{"compound": "Sr2CrNbO6 (strontium chromium niobium oxide)", "space_group": "C2/m", "system": "+3% uniaxial deformation along [010], cell otherwise fixed", "method": "DFT (PBEsol)", "remark": "not the ground state", "lowest q = 0 optical phonon frequency ν_opt (minus sign if imaginary) [cm^-1]": -37.95}
{"compound": "Na3AuI2 (sodium gold iodide)", "space_group": "I4/mmm", "method": "hybrid DFT (HSE06)", "lowest q = 0 optical phonon frequency ν_opt (minus sign if imaginary) [cm^-1]": 23.90}
{"compound": "CsK2Rb2F5 (cesium potassium rubidium fluoride)", "space_group": "C2/m", "system": "[001] axis strained uniaxially by -3%", "method": "DFT (r2SCAN)", "lowest q = 0 optical phonon frequency ν_opt (minus sign if imaginary) [cm^-1]": 51.23, "average ε∞": 2.075, "orientationally averaged refractive index in the long-wavelength limit": 1.440}
{"compound": "Ba3Zr2SnO9", "space_group": "P-3m1", "method": "DFT (PBEsol)", "lowest q = 0 optical phonon frequency ν_opt (minus sign if imaginary) [cm^-1]": 87.85, "average ε∞": 4.769, "average lattice thermal conductivity at 300 K [W/m·K]": 4.599, "lattice thermal conductivity κ⊥ (normal to c) at 300 K [W/m·K]": 4.604, "lattice thermal conductivity in the c direction at 300 K [W/m·K]": 4.591, "mean phonon thermal conductivity κph at 300 K, excluding phonon-isotope scattering [W/m·K]": 4.620}
{"compound": "Mg2Zn3S2Te3", "space_group": "R3m", "method": "DFT (r2SCAN)", "lowest q = 0 optical phonon frequency ν_opt (minus sign if imaginary) [cm^-1]": 27.28}
{"compound": "TiMo2Se6", "space_group": "P3m1", "system": "-1.5% biaxial strain in the (0001) plane", "method": "rVV10", "lowest q = 0 optical phonon frequency ν_opt (minus sign if imaginary) [cm^-1]": 19.68}
{"compound": "Ti2V3C4", "space_group": "C2/m", "system": "at 8 GPa", "method": "DFT (PBEsol)", "lowest q = 0 optical phonon frequency ν_opt (minus sign if imaginary) [cm^-1]": 233.3}
{"compound": "ZrVSn", "space_group": "I4/mmm", "method": "hybrid DFT (HSE06)", "lowest q = 0 optical phonon frequency ν_opt (minus sign if imaginary) [cm^-1]": 94.96}
{"compound": "Hg2Zn4S3Se3", "space_group": "P3m1", "system": "-1% uniaxial strain along [0001]", "method": "PET-OMAD-S (machine-learned potential)", "lowest q = 0 optical phonon frequency ν_opt (minus sign if imaginary) [cm^-1]": 20.68}
{"compound": "BiSb3 (bismuth antimonide)", "space_group": "R-3m", "method": "optB88-vdW", "lowest q = 0 optical phonon frequency ν_opt (minus sign if imaginary) [cm^-1]": 35.95}
{"compound": "InAl2N3 (indium aluminum nitride)", "space_group": "Imm2", "method": "DFT (PBEsol)", "lowest q = 0 optical phonon frequency ν_opt (minus sign if imaginary) [cm^-1]": 162.6, "average lattice thermal conductivity at 300 K [W/m·K]": 80.12, "mean phonon thermal conductivity κph at 300 K, excluding phonon-isotope scattering [W/m·K]": 80.49}
{"compound": "HfZrSe3Te", "space_group": "P3m1", "method": "rev-vdW-DF2", "lowest q = 0 optical phonon frequency ν_opt (minus sign if imaginary) [cm^-1]": 27.98}
{"compound": "CaLaNi2Si4 (calcium lanthanum nickel silicide)", "space_group": "Amm2", "system": "pressure: 6 GPa", "method": "PET-MAD-S 1.6 (machine-learned potential)", "lowest q = 0 optical phonon frequency ν_opt (minus sign if imaginary) [cm^-1]": 93.36}
{"compound": "InAlPSb", "space_group": "R3m", "method": "SevenNet-0 (machine-learned potential)", "lowest q = 0 optical phonon frequency ν_opt (minus sign if imaginary) [cm^-1]": 31.54}
{"compound": "TiNb5 intermetallic", "space_group": "C2/m", "method": "DFT (PBEsol)", "lowest q = 0 optical phonon frequency ν_opt (minus sign if imaginary) [cm^-1]": 110.8}
{"compound": "Hf2TaV3N6 (hafnium tantalum vanadium nitride)", "space_group": "R32", "method": "SevenNet-l3i5 (machine-learned potential)", "lowest q = 0 optical phonon frequency ν_opt (minus sign if imaginary) [cm^-1]": 93.42}
{"compound": "VS2IBr", "space_group": "P-1", "method": "r2SCAN+D3(BJ)", "lowest q = 0 optical phonon frequency ν_opt (minus sign if imaginary) [cm^-1]": 66.21}
{"compound": "RbNbO3", "space_group": "P4mm", "system": "on the lattice of KNbO3", "method": "DFT (PBEsol)", "lowest q = 0 optical phonon frequency ν_opt (minus sign if imaginary) [cm^-1]": -106.5, "average ε∞": 5.976, "orientationally averaged refractive index in the long-wavelength limit": 2.445, "ne − no": -0.222}
{"compound": "Sn2PbSi (tin lead silicide)", "space_group": "I-42d", "method": "DFT (r2SCAN)", "lowest q = 0 optical phonon frequency ν_opt (minus sign if imaginary) [cm^-1]": 34.75}
{"compound": "magnesium pyrovanadate (Mg2V2O7)", "space_group": "C2/m", "system": "under biaxial strain of -1% in the (100) plane", "method": "DFT (PBEsol)", "lowest q = 0 optical phonon frequency ν_opt (minus sign if imaginary) [cm^-1]": 55.32, "average ε∞": 4.405, "orientationally averaged refractive index in the long-wavelength limit": 2.099}
{"compound": "La2AsO2", "space_group": "I4/mmm", "method": "hybrid DFT (HSE06)", "lowest q = 0 optical phonon frequency ν_opt (minus sign if imaginary) [cm^-1]": 72.68}
{"compound": "SnSi7", "space_group": "P-4m2", "system": "+1.2% biaxial strain in the (001) plane", "method": "DFT (PBEsol)", "lowest q = 0 optical phonon frequency ν_opt (minus sign if imaginary) [cm^-1]": 72.72, "average lattice thermal conductivity at 300 K [W/m·K]": 36.49, "lattice thermal conductivity κ⊥ (normal to c) at 300 K [W/m·K]": 43.92, "lattice thermal conductivity in the c direction at 300 K [W/m·K]": 21.64, "mean phonon thermal conductivity κph at 300 K, excluding phonon-isotope scattering [W/m·K]": 39.18}
{"compound": "BeZn4Se2Te3", "space_group": "Cm", "method": "DFT (PBEsol)", "lowest q = 0 optical phonon frequency ν_opt (minus sign if imaginary) [cm^-1]": 46.53}
{"compound": "D03 Fe3Ga", "method": "HSE12s", "remark": "doubtful: the run may have ended in a false, metastable or unconverged electronic or spin state", "lowest q = 0 optical phonon frequency ν_opt (minus sign if imaginary) [cm^-1]": -346.1}